DFT results

We ran AM05 on ordered Cd<sub>0.5</sub>Zn<sub>0.5</sub>S (P3m1, #156) (under uniaxial strain of +2% in the [0001] direction) and found that its energy difference ΔE with respect to the unstrained lattice is 2.632 meV/atom and its σ<sub>uniaxial</sub> (tensile > 0) is 1.820 GPa.
We ran rev-vdW-DF2 on WSTe (P-6m2, #187) and found that its formation energy is -0.4 eV atom⁻¹.
When Na<sub>2</sub>PO<sub>8</sub>Br (P3, #143) (in the Na<sub>2</sub>PO<sub>8</sub>Cl lattice) is calculated with PBEsol (remark: doubtful), the average DOS within approximately ±0.4 eV of the Fermi level is 0.748 states/eV per atom.
When Mg2CdZn2Te5 (Imm2) (+0.75% biaxial strain in the (010) plane) is calculated with PBEsol, the volume is 32 Å^3/atom.
When a freestanding sheet of CuAlI<sub>4</sub> (biaxial strain ε<sub>∥</sub> = -0.5%) is calculated with PBE+D3(BJ), the lowest ω<sub>opt</sub>(Γ) (< 0 if imaginary) is -121.3 cm-1.
We ran HSE06@PBE on ordered Hf<sub>0.5</sub>Zr<sub>0.5</sub>GeO<sub>4</sub> (C2/m, #12) (uniaxial strain ∥ [010]: +1.5%, transverse dimensions constant) and found that its computed direct band gap is 3.000 eV.
We ran LDA on ScFeGe (P-62m) (+1.6% uniaxial strain along [0001]) and found that its computed bandgap energy is 0.0 eV.
We ran r2SCAN on Ag<sub>3</sub>SCl (R3, #146) and found that its computed bandgap energy is 1.0 eV.